Computed values

Task: estimate the DFT (r2SCAN) result for tetragonal LaAuAs [P4/nmm].
Answer: total magnetic moment per atom 0.0 μB per atom

Task: estimate the DFT (r2SCAN) result for Cs2Mg5Pb3 [P4/nmm].
Answer: total magnetic moment per atom 0.0 μB per atom

Task: estimate the DFT (r2SCAN) result for RbMgAs [P213].
Answer: total magnetic moment per atom 0.0 μB per atom

Q: What does r2SCAN+U give for trigonal Pb₃Mn₅V₂O₁₆ [P-3m1] (remark: the magnetic order is undecided)?
A: The total magnetic moment per atom is 0.7 μB per atom.

Q: What does r2SCAN+rVV10 give for orthorhombic LiSr₂Be₂N₃ [Immm]?
A: The total magnetic moment per atom is 0.0 μB per atom.

Task: estimate the DFT (r2SCAN) result for monoclinic Hf(AsO₄)Cl [C2/c].
Answer: total magnetic moment per atom 0.0 μB per atom

Task: estimate the r2SCAN+U+rVV10 result for monoclinic ScCrF₅ [P2₁/m] (remark: the magnetic order is undecided).
Answer: total magnetic moment per atom 0.0 μB per atom

Q: What does hybrid DFT (HSE06) give for Ba4Zr3TiO12 [Amm2]?
A: The total magnetic moment per atom is 0.0 μB per atom.